First-principles data

single Ir adatom on monolayer MoS2 by r2SCAN+rVV10 (remark: this method missed its lab check on barriers) -> hopping barrier along the easiest diffusion direction 1.087 eV
single W adatom on the Fe(100) surface by RPBE (remark: the same calculation in r2SCAN+rVV10 missed its lab check on barriers) -> hopping barrier along the easiest diffusion direction 0.408 eV, energy barrier for the exchange mechanism with a surface atom 0.416 eV